Task: estimate the r²SCAN result for the Y-Fe-Al compound YFeAl₂ in Cmcm, #63.
Answer: mean Y Bader volume 16.1 Å^3, mean Fe Bader volume 25.8 Å^3 and mean Al Bader volume 15.9 Å^3

Task: estimate the r²SCAN result for the Y-Mg compound Y₄Mg in I4/mmm, #139.
Answer: mean Y Bader volume 29.7 Å^3 and mean Mg Bader volume 32.2 Å^3